Task: estimate the r2SCAN ΔSCF on r2SCAN+rVV10 geometries result for a C atom (in CF; bonded to F, and to O and Al of the surface) of reacted CF2 (split into CF (on Al and O) and F (on Al)) on bare alpha-Al2O3 (0001) (areal coverage of 0.73 per square nanometer) (remark: its lab check passed, but had no case like this; other products may be lower; less sure, as electrons probably drifted into a level that the hole pulls down).
Answer: C 1s core ionization energy (relative to the vacuum level of the surface with no adsorbate, calibrated using one experimental peak) 293.77 eV